With r²SCAN, we obtain for Zr5SnGe2 (zirconium tin germanide) (space group I4/mcm) a formation energy of -0.77 eV per atom.
Calculations on Sr2Pt4Ga3Ge (space group P-4m2) with r²SCAN yield a formation energy of -0.91 eV per atom.
Calculations on La5Y3As8 (space group R-3m) with r²SCAN+rVV10 yield a formation energy of -1.81 eV per atom.
With r²SCAN+rVV10, we obtain for La2Br5 (space group P21/m) a formation energy of -2.21 eV per atom.
With r²SCAN+U, we obtain for Cs2LiCeCl6 (space group Fm-3m) a formation energy of -2.45 eV per atom.
Calculations on LiGaH4 (lithium gallium hydride) (space group Cmcm) with r²SCAN yield a formation energy of -0.15 eV per atom.
With r²SCAN, we obtain for YRuSn2 intermetallic (space group Cmcm) a formation energy of -0.56 eV per atom.
With r²SCAN, we obtain for MoRuZn (space group I4mm) a formation energy of -0.03 eV per atom.
Calculations on Zr2ICl5 (space group Amm2) with r²SCAN+rVV10 yield a formation energy of -1.94 eV per atom.
Calculations on YHf2Ga2 intermetallic (space group P4/mbm) with r²SCAN yield a formation energy of -0.42 eV per atom.
With r²SCAN, we obtain for NiPtZn2 intermetallic (space group Fm-3m) a formation energy of -0.42 eV per atom.
With r²SCAN, we obtain for UPdGa5 intermetallic (space group P4/mmm) a formation energy of -0.46 eV per atom.
Calculations on Rb2Ni2PoO6 (space group C2/m) with r²SCAN+U yield a formation energy of -1.29 eV per atom.
Calculations on BaCuFeCmO5 (space group P4mm) with r²SCAN+U yield a formation energy of -2.39 eV per atom.
Calculations on Zr2CoRhAs2 (zirconium cobalt rhodium arsenide) (space group Pm) with r²SCAN yield a formation energy of -1.01 eV per atom.
Calculations on Cs5SbO4F2 (space group Amm2) with r²SCAN+rVV10 yield a formation energy of -2.12 eV per atom.
Calculations on Sr3In3Al2 intermetallic (space group C2/m) with r²SCAN yield a formation energy of -0.38 eV per atom.
Calculations on Y2Co5GaB2 (yttrium cobalt gallium boride) (space group P4/mbm) with r²SCAN yield a formation energy of -0.27 eV per atom.
With r²SCAN+rVV10, we obtain for Sb2Se3 (space group P21/c) a formation energy of -0.26 eV per atom. Experiment gives Sb2Se3 (orthorhombic, Pnma) a formation enthalpy of -127 kJ/mol.
With r²SCAN+rVV10, we obtain for C10H16Ag2I4N4 (space group P-1) a formation energy of -0.14 eV per atom.
Calculations on Cs2ZrI4Cl2 (space group C2/m) with r²SCAN+rVV10 yield a formation energy of -1.75 eV per atom.
Calculations on Mg4Al3 intermetallic (space group P63/m) with r²SCAN yield a formation energy of 0.04 eV per atom.
Calculations on MgHfPd intermetallic (space group P4/nmm) with r²SCAN yield a formation energy of -0.54 eV per atom.
Calculations on HfZr2Pd4As4 (hafnium zirconium palladium arsenide) (space group Pm) with r²SCAN yield a formation energy of -0.90 eV per atom.